First-principles data

With ωB97M-V/SMD//B3LYP-D4, we obtain for the first transition state in the aqueous cleavage of the Si-H bond of Si(SiH3)3-H (a cluster model of silicon) by F⁻ (no further explicit waters, etchant at 1 mol/L, associative path; at this point: Si-F forms) (remark: the vibrations don't confirm a saddle) a Wiberg bond order (WBO) of the silicon–hydrogen bond to the leaving group of 0.95, a net atomic charge of the silicon centre from intrinsic atomic orbitals of 0.12 e, a q_IAO(leaving H) of -0.11 e and a Si-F WBO (bond being formed) of 0.07.
With ωB97M-V/SMD//B3LYP-D4, we obtain for the fourth transition state in the aqueous oxidation of the Si-H bond of SiH(NH2)2-H (a cluster model of hydrogen-rich nitride or polysilazane) by H2O2 (3 further explicit waters, etchant at 1 mol/L, multistep oxidation; at this point: 3 H transfers) a Wiberg bond order (WBO) of the silicon–hydrogen bond to the leaving group of 0.78, a net atomic charge of the silicon centre from intrinsic atomic orbitals of 1.28 e and a q_IAO(leaving H) of -0.25 e.
With ωB97M-V/SMD//B3LYP-D4, we obtain for the intermediate in the aqueous cleavage of the Si-H bond of SiH(GeH3)2-H (a cluster model of SiGe) by NH2O⁻ (3 further explicit waters, etchant at 1 mol/L, associative path; at this point: adduct) a Wiberg bond order (WBO) of the silicon–hydrogen bond to the leaving group of 0.89, a net atomic charge of the silicon centre from intrinsic atomic orbitals of 0.57 e, a q_IAO(leaving H) of -0.18 e and a Wiberg index of the Si–O bond just formed of 0.39.
With ωB97M-V/SMD//B3LYP-D4, we obtain for the second transition state in the aqueous cleavage of the Si-H bond of Si(SiH3)(OH)2-H (a cluster model of silicon) by HF2⁻ with NH4⁺ (3 further explicit waters, etchant at 1 mol/L, its parts already together, associative path; at this point: Si-H breaks and 2 H transfers) a Wiberg bond order (WBO) of the silicon–hydrogen bond to the leaving group of 0.35, a net atomic charge of the silicon centre from intrinsic atomic orbitals of 1.44 e and a q_IAO(leaving H) of -0.29 e.
With ωB97M-V/SMD//B3LYP-D4, we obtain for the first intermediate in the aqueous oxidation of the Si-H bond of Si(OH)-H on an edge of a ten-atom cage cut from silicon and capped with H, as on a (100) face (a cluster model of silicon) by H2O2 with HCl (3 further explicit waters, etchant at 1 mol/L, its parts already together, multistep oxidation; at this point: adduct) a Wiberg bond order (WBO) of the silicon–hydrogen bond to the leaving group of 0.93, a net atomic charge of the silicon centre from intrinsic atomic orbitals of 0.62 e and a q_IAO(leaving H) of -0.11 e.
Calculations on the third intermediate in the aqueous cleavage of the Si-H bond of SiH(NH2)2-H (a cluster model of hydrogen-rich nitride or polysilazane) by water (3 further explicit waters, in pure water, associative path; at this point: adduct) with ωB97M-V/SMD//B3LYP-D4 yield a Wiberg bond order (WBO) of the silicon–hydrogen bond to the leaving group of 0.85, a net atomic charge of the silicon centre from intrinsic atomic orbitals of 1.27 e, a q_IAO(leaving H) of -0.23 e and a Wiberg index of the Si–O bond just formed of 0.89.
With ωB97M-V/SMD//B3LYP-D4, we obtain for the transition state in the aqueous oxidation of the Si-H bond of Si(OSiH3)(SiH3)2-H (a cluster model of silicon's native oxide) by H2SO5 (3 further explicit waters, etchant at 1 mol/L, its parts already together, one-step oxidation; at this point: Si-O forms, H-O forms, Si-H breaks, O-O breaks and H transfer) a Wiberg bond order (WBO) of the silicon–hydrogen bond to the leaving group of 0.74, a net atomic charge of the silicon centre from intrinsic atomic orbitals of 0.78 e, a q_IAO(leaving H) of -0.12 e and a Si-O WBO (bond being formed) of 0.35.
Calculations on the intermediate in the aqueous cleavage of the Si-H bond of Si(OH)3-H by OH⁻ with N(CH3)4⁺ (3 further explicit waters, etchant at 1 mol/L, its parts already together, associative path; at this point: adduct) with ωB97M-V/SMD//B3LYP-D4 yield a Wiberg bond order (WBO) of the silicon–hydrogen bond to the leaving group of 0.74, a net atomic charge of the silicon centre from intrinsic atomic orbitals of 1.63 e and a q_IAO(leaving H) of -0.34 e.
Calculations on the intermediate in the aqueous oxidation of the Si-H bond of SiH(GeH3)2-H (a cluster model of SiGe) by H2O2 with NH3 (3 further explicit waters, etchant at 1 mol/L, its parts already together, multistep oxidation; at this point: adduct) with ωB97M-V/SMD//B3LYP-D4 yield a Wiberg bond order (WBO) of the silicon–hydrogen bond to the leaving group of 0.90, a net atomic charge of the silicon centre from intrinsic atomic orbitals of 0.57 e, a q_IAO(leaving H) of -0.17 e and a Wiberg index of the Si–O bond just formed of 0.38.
Calculations on the transition state in the aqueous cleavage of the Si-H bond of SiH(CH3)2-H (a cluster model of hydrogen-rich SiC or SiCO) by water (3 further explicit waters, in pure water, direct path with no adduct; at this point: Si-O forms, Si-H breaks and 4 H transfers) with ωB97M-V/SMD//B3LYP-D4 yield a Wiberg bond order (WBO) of the silicon–hydrogen bond to the leaving group of 0.54, a net atomic charge of the silicon centre from intrinsic atomic orbitals of 1.15 e, a q_IAO(leaving H) of -0.35 e and a Si-O WBO (bond being formed) of 0.45.
Calculations on the first intermediate in the aqueous cleavage of the Si-H bond of Si-H at a corner of a ten-atom cage cut from silicon and capped with H, as on a (111) face (a cluster model of silicon) by water (helped by NH3) (3 further explicit waters, etchant at 1 mol/L, associative path; at this point: adduct) with ωB97M-V/SMD//B3LYP-D4 yield a Wiberg bond order (WBO) of the silicon–hydrogen bond to the leaving group of 0.90, a net atomic charge of the silicon centre from intrinsic atomic orbitals of 0.51 e, a q_IAO(leaving H) of -0.15 e and a Wiberg index of the Si–O bond just formed of 0.48.